First-principles data

Pca2₁ ZrO2 with 6.25% Y on cation sites, compensated by vacancies on 1.56% of O sites, stress-free, one quasi-random Zr30Y2O63 cell, uniform polarization reversal with oxygen crossing the cation planes, through Pbcm | HSE06 on r²SCAN+rVV10 geometries (remark: not checked against measurements) | switching barrier Eb 164.5 meV per formula unit
amorphous multicomponent oxide with In, Ga and Zn cations in a mole ratio of 1:3:6, Zn atom (bonded to 4 O; 3.96 Å from the defect) at interstitial H (charge +1; as a hydroxyl; nearest metals Zn at 2.5 Å, In at 2.5 Å, Zn at 2.8 Å, In at 2.8 Å and Zn at 2.8 Å) | DFT (r2SCAN) (remark: not checked against measurements; a learned potential made the glass; without the cell's charged background, about 0.2 eV higher per unit of positive charge; with the core hole its sign may differ) | initial-state chemical shift of the Zn 1s binding energy from its mean in the defect-free film 0.20 eV | defect-induced initial-state shift in the Zn 1s binding energy of the same atom 0.20 eV
clean Si-Co-Si trilayer-terminated CoSi2(111) with adsorbed CH2, coverage 0.91 per nm², intact | RPBE | shortest C-Si bond length between adsorbate and surface 1.85 Å
gaseous Ru(allyl)I(CO)2⁻, doublet, anion of: (allyl)dicarbonyliodoruthenium | ωB97X-D3(BJ) | I Hirshfeld spin population 0.11 | spin population of each coordinated CO from Hirshfeld analysis 0.03
surface reaction SiH4_ad → SiH3_ad + H_ad on Si-terminated MoSi2(112) (tetragonal phase) in the presence of 14.5 coadsorbed F per nm², 1.24 nm² cell | rev-vdW-DF2 (remark: this method missed its lab check on clean surfaces' barriers; the surface itself rearranges; the layer rearranges into a higher form than its reference, and a lower one may exist; an adsorbed state may be short-lived; the layer has a lower arrangement that the search missed; the barrier may be too high, as the path starts above the reactants' lowest state; the saddle has no imaginary mode on a rigid slab; may include a further rebuilding of the surface) | reverse activation energy relative to the separately adsorbed products 1.01 eV
Y/Ta co-substituted Pca2₁ Hf0.5Zr0.5O2 (Y on 6.25% of cation sites, Ta on 6.25% of cation sites), (001) film at +2% biaxial strain, one quasi-random Hf14Zr14Y2Ta2O64 cell | r²SCAN+rVV10 | mean Born charge of yttrium 4.00 e | mean Born charge of hafnium 5.25 e | mean Born charge of zirconium 5.33 e | mean Born charge of tantalum 6.21 e | mean Born charge of oxygen -2.63 e
amorphous In-Ga oxide (In:Ga = 1:2), In atom (bonded to 5 O; 3.15 Å from the defect) at interstitial H (charge -1; as a hydroxyl; nearest metals Ga at 2.3 Å, Ga at 2.6 Å, Ga at 2.7 Å, In at 2.8 Å and Ga at 3.1 Å) | HSE06 on r²SCAN geometries (remark: such values missed their lab check, which had only other elements; a learned potential made the glass; metals trap two of the electrons, and in HSE06 such forms are almost never as stable as charge +1; includes a lasting rearrangement of the glass; the sign means little, as η is near 1) | ¹¹⁵In NQCC (C_Q) -180 MHz
C atom occupying a grain-boundary interstice in hcp Ru, asymmetric 22° boundary, (10 -9 -1 7)/(5 -11 6 7), site ranked 63 of 101 from the most stable by a learned potential, 0.84 solute atoms per nm² | DFT (r2SCAN) | smallest distance between an carbon atom and any ruthenium atom 1.93 Å | Bader-analysis charge state of the carbon solute (negative = electrons gained) -0.73 e | Voronoi volume of the carbon solute atom 10.4 Å^3
Ba2TiO4 member of the Ruddlesden-Popper homologous series, (001) film at +2% biaxial strain, space group Cmcm, the ideal Ruddlesden-Popper cell's axes a ≤ b, single domain at 0 K and fixed strain | DFT (LDA) (remark: the same calculation in r2SCAN+rVV10 missed its lab check) | cross-plane relative permittivity εr from the D–E chord between ±1 MV/cm 18.3 | electric-field-induced polarisation normal to the film plane at 1 MV/cm 1.53 μC/cm2 | ESD (1 MV/cm, field normal to film) 0.76 J/cm³
PtSi in Pnma, self-supporting film (orientation (010), thickness 0.72 nm), 4 atomic layers, 300 K, current along [001] | DFT (r2SCAN) (remark: not checked against measurements) | ballistic electrical conductance per unit width with a rigid -0.2 eV shift of the Fermi level 3.31 G₀/nm | ballistic electrical conductance per unit width with a rigid -0.1 eV shift of the Fermi level 3.51 G₀/nm | ballistic electrical conductance per unit width with a rigid +0.1 eV shift of the Fermi level 3.43 G₀/nm | ballistic electrical conductance per unit width with a rigid +0.2 eV shift of the Fermi level 3.18 G₀/nm
CdRuLa4 in F-43m, r2SCAN structure | LAK + Boltzmann transport with a constant mean free path (remark: the same calculation in r2SCAN missed its lab check) | low-field ordinary Hall constant at 295 K (positive if hole-like) 0.949 ×10⁻¹⁰ m³/C
the gas-phase dissociative electron attachment e⁻ + HfHF2 → HfHF + F⁻ | PBE0-D3(BJ)//ωB97X-D3(BJ) (remark: not checked against measurements) | thermochemical threshold at 0 K 3.75 eV
gas-phase dissociation SnMeCl2⁺ → SnCl2⁺ + CH3 | ωB97M-V//ωB97X-D3(BJ) (remark: not checked against measurements) | energy of dissociation at 0 K 3.13 eV
vacuum-separated HfO2 (011) slab containing 8 cation planes and constructed from the non-centrosymmetric orthorhombic structure (space group Pca2_1), polar axis c, with 1 NH3 taken up on each face per 37 Å² cell | one-shot HSE06 on r²SCAN+rVV10 orbitals and geometries (remark: not checked against measurements; includes the effect of the field from its faces' net charge; it may have no barrier to the lower form; rough, as the bare film leaves this phase; only metastable) | average adsorption energy E_ads per NH3 molecule, referenced to the clean slab (negative if favourable) -0.305 eV
Ga4NiLu in Cmcm, r2SCAN structure, axes a < c < b | r²SCAN + SOC + Boltzmann transport with a constant mean free path (remark: the same calculation in r2SCAN missed its lab check; so anisotropic that a polycrystal's value can lie far from the mean) | nH(295 K) from the magnitude of the mean Hall coefficient 2.71 ×10²² cm⁻³ | Hall mobility μH at 295 K per nanometer of mean free path 1.45 cm² V⁻¹ s⁻¹
AlCo in Pm-3m, S bound to the Al vacancy, S next to 8 Co and 6 Al, including the vacancy's formation, S taken from S2 gas, removed Al referred to the pure element | DFT (r2SCAN) (remark: not checked against measurements; run without spin, though r2SCAN would give the crystal moments) | heat of solution without zero-point correction 2.75 eV | E_sol (with ZPE) 2.76 eV
CH3CH2C(O)CHCHCHCHCH adsorbed on the Mo(110) surface | RPBE//rev-vdW-DF2 (remark: the same calculation in rev-vdW-DF2 missed its lab check) | ΔEf (vs. CH4(g), H2O(g), H2(g)) 7.66 eV
fragmentation of gaseous CrCl4⁺ to CrCl3⁺ and a neutral Cl atom | ωB97M-V//ωB97X-D3(BJ) (remark: not checked against measurements; unsure, as CCSD(T) disagrees) | energy of dissociation at 0 K 2.12 eV
amorphous Al2O3 with 7.2 OH per nm², tricarbonyl(1,3-cyclohexadiene)ruthenium adsorbed, 1.11 nm² cell | r²SCAN+rVV10 (remark: one patch of a glass that a learned potential made; the slab has a lower form) | shortest O–Al distance between the molecule and the surface (O in the molecule, Al in the surface) 2.29 Å | net charge of the adsorbed molecule by Bader charge analysis -0.02 e
gaseous Ta(NtBu)Br⁺, doublet, cation of: bromo(tert-butylimido)tantalum | ωB97X-D3(BJ) | ZPVE 3.493 eV
aqueous reaction of water with the SiGe model cluster Ge(SiH3)3-SiH3 that breaks the Ge–Si bond, 3 further explicit waters, in pure water, an alternative to the lowest path found, direct path with no adduct | LC-ωPBE-D3(BJ)/SMD//B3LYP-D4 (remark: this method missed its lab check; ωB97M-V's barriers for Ge and SiGe are far above those from measured etch rates) | Gibbs energy of activation at 25 °C taken as the largest increase from the reactants or any preceding minimum 243.7 kJ mol⁻¹
reaction Ir(EtCp)(cod)(g) + 27/8 HCHO(g) → Ir(s) + 21/8 cyclo[C(CHCH3)CHCHCHCH](g) + 27/8 H2O(g), cod: 1,5-cyclooctadiene | optB88-vdW//rev-vdW-DF2 (remark: this method missed its lab check, putting depositions too far uphill) | ΔE_elec of reaction -1.45 eV | Gibbs free energy of reaction at 200 °C and 1 bar partial pressure of each gas -2.97 eV | Gibbs free energy of reaction at 300 °C and 1 bar partial pressure of each gas -3.29 eV | Gibbs free energy of reaction at 400 °C and 1 bar partial pressure of each gas -3.61 eV
wurtzite ZnO in P63mc, vacancy–Si defect pair (V_Zn–Si_Zn), charge +2, spin 1, about Cs symmetry, nucleus: Zn with 4 O at 1.94 to 2.00 Å, 2.0 Å from the atom with the most spin, mean of 2 alike, the higher in isotropic coupling's size of 2 such | r²SCAN on HSE06 geometries | zinc-67 nuclear quadrupole coupling constant (NQCC) 13.4 MHz | spin-up minus spin-down electron count in the atom's Voronoi cell 0.015 electrons
surface reaction TiBr4(ads) + SiCl3(ads) → TiBr3(ads) + SiBrCl3(ads) on Si-terminated C54 TiSi2(111) | harmonic transition-state theory on rev-vdW-DF2 (remark: this method missed its lab check on barriers; close to its periodic image, so may depend on the cell's size; further bonds break past the saddle) | common logarithm of the rate constant of the forward reaction in s⁻¹ per site, at 200 °C and unit coverages -4.5 | common logarithm of the rate constant of the forward reaction in s⁻¹ per site, at 300 °C and unit coverages -1.6 | common logarithm of the rate constant of the forward reaction in s⁻¹ per site, at 400 °C and unit coverages 0.5 | log10 of the reverse rate coefficient in s⁻¹ per surface site at 300 °C, for unit coverages of the reacting species 4.1
the second transition state in the aqueous oxidation of the Si-Si bond of SiH(SiH3)2-SiH3 (a cluster model of silicon) by H2O2 with NH3, 3 further explicit waters, etchant at 1 mol/L, its parts already together, multistep oxidation; at this point: Si-O forms, Si-Si breaks, O-O breaks and H transfer | B3LYP-D4/C-PCM | r(Si–Si_leaving) 2.494 Å | unsigned wavenumber of the imaginary mode 530 cm^-1 | bond-forming Si–O distance 2.533 Å | attack angle relative to the bond to the leaving group 41 degrees
WO3 in P21/c, interstitial F (F_i), with the pure elements as reservoirs | hybrid DFT (HSE06) (remark: a lower state may be missing; not checked against measurements) | charge-state +2 formation energy (EF at the VB maximum) -3.30 eV | charge-state +1 formation energy (EF at the VB maximum) -1.66 eV | charge-state -1 formation energy (EF at the VB maximum) 1.88 eV
N impurity replacing O at the 180° DW on (010) in the polar o-phase (Pca2_1) of Hf0.5Zr0.5O2, with the tetragonal pattern kept and the polar layers in register, cations ordered in planes that alternate along c, at +1% biaxial strain across the polar axis, charge -1, defect at (0.25, 0.75, 0.25) of the non-polar parent's cell, 3-fold O site, one defect per 53 Å² of wall, wall moving with oxygen staying in its cation tetrahedron | PBEsol on r²SCAN+rVV10 geometries (remark: not checked against measurements; the wall slides freely from some places; uncorrected for its images' field, which can attract the wall) | overall DW propagation barrier across the defect site (easier direction) 0.347 eV | Ea for domain-wall motion past the defect (overall, hard direction) 0.354 eV
bixbyite In2O3, missing In atom (V_In), in its lowest form at each charge | hybrid DFT (HSE06) (remark: the supercell may bias an open shell's anisotropy; not checked against measurements) | change in defect formation energy at -1.5% volumetric strain under hydrostatic deformation, charge state 0 40 meV | change in defect formation energy at +1.5% volumetric strain under hydrostatic deformation, charge state 0 -57 meV | formation energy relative to the unstrained crystal at -2% biaxial strain in the (001) plane, most stable orientation, defect charge 0 -53 meV | formation energy relative to the unstrained crystal at +2% biaxial strain in the (001) plane, most stable orientation, defect charge 0 -212 meV | ΔE_form (-1% strain, uniaxial stress ∥ [110], q = 0, most stable orientation) -65 meV | ΔE_form (+1% strain, uniaxial stress ∥ [110], q = 0, most stable orientation) -62 meV
gaseous MoO(NH2)⁻, triplet, anion of: amidooxomolybdenum | B2GP-PLYP-D3(BJ)//ωB97X-D3(BJ) (remark: spin-contaminated) | quintet-state electronic energy with respect to the triplet state 0.29 eV
the reaction Ir(s) + O2(g) → IrO2(s) | RPBE//rev-vdW-DF2 (remark: not checked against measurements) | ΔE_elec of reaction -1.80 eV | Gibbs free energy of reaction at 200 °C and 1 bar partial pressure of each gas -0.80 eV | Gibbs free energy of reaction at 300 °C and 1 bar partial pressure of each gas -0.61 eV | Gibbs free energy of reaction at 400 °C and 1 bar partial pressure of each gas -0.41 eV
TiN(001)/m-HfO2(010)/TiN(001) stack with an interstitial O, 4.1 Å from the electrode's outer plane at interface 1, in the monoclinic HfO2, 9.4×10¹³ per cm² | LAK (remark: one site in one model; includes another atom's leaving its site; includes a wider rearrangement of the stack; only one void was searched; not checked against measurements) | E_f at the electrode's EF (O2 molecule reference) -6.84 eV
anatase TiO2 with 6 Sn for Ti in 8 formula units, one quasi-random cell, stress-free, space group C2/m, the ideal anatase cell's axes a ≤ b | PBEsol on r²SCAN+rVV10 geometries (remark: not checked against measurements) | average a-axis dynamical effective charge of titanium 5.29 e | avg. Ti Born effective charge (BEC, bb component) 5.29 e | average c-axis Born charge of titanium 4.75 e | average a-axis dynamical effective charge of tin 4.36 e | avg. Sn Born effective charge (BEC, bb component) 4.36 e | average c-axis Born charge of tin 4.32 e